Simulation summary

MgSnS3O12 (R3c) was studied in r2SCAN meta-GGA, where its splitting of the top two valence bands equals 0.01 eV.

Cs3LiU2Te6 (C2/m) was studied in r2SCAN+rVV10, where its avg. Bader vol. (Cs) equals 40.1 Å3, its avg. Bader vol. (Li) equals 4.8 Å3, its avg. Bader vol. (U) equals 23.1 Å3 and its avg. Bader vol. (Te) equals 49.9 Å3.